When HfTi3O5 (C2/m) is calculated with r2SCAN+U, the density is 6.35 g/cm³, the energy above competing phases is 112 meV/atom and the states at Fermi level is 0.15 per eV per atom.
We ran r2SCAN on VZnC (P4/mmm) and found that its largest atomic moment is 0.71 μB, its magnetisation is 0.00 T, its size of the spin polarisation at Fermi level is 0.00 % and its lead of parallel spins over the best other order is -11 meV per magnetic atom.
When HfAg2 (I4/mmm) is calculated with r2SCAN, the energy of formation is 0.01 eV/atom.
When Fe2Rh (P-3m1) is calculated with r2SCAN, the bulk modulus is 209 GPa.
We ran r2SCAN on In2HfO5 (P21/c) and found that its volume is 12.9 Å³/atom.
When NiCu2GeP4 (Pmn21) is calculated with r2SCAN+rVV10, the net moment is 0.00 μB/atom.
When the (111) surface of Pd2CdPb (Fm-3m) is calculated with r2SCAN+rVV10, the surface energy is 1.17 J/m2.
When Ni3InIO8 (R-3m) is calculated with r2SCAN+U, the lead of parallel spins over the best other order is -4 meV per magnetic atom.
When AgInS2 (I41/amd) is calculated with r2SCAN, the net moment is 0.00 μB/atom.
We ran r2SCAN+rVV10 on In2Se3 (R3m) and found that its shear modulus is 16 GPa and its Young's modulus is 41 GPa.
When BaCu3O4 (P2/m) is calculated with r2SCANh, the largest atomic moment is 0.66 μB, the magnetisation is 0.00 T and the lead of parallel spins over the best other order is -13 meV per magnetic atom.
We ran HSE06 on Cd4MnFe4Al6S20 (I-42m) and found that its theoretical least direct gap is 2.14 eV.